Simulation summary

YScAlIn3Te6 (P1) by BEEF-vdW (remark: doubtful: it includes the strain energy of another functional's geometry) -> energy relative to the C2 order with 40% unlike pairs 10.97 meV/atom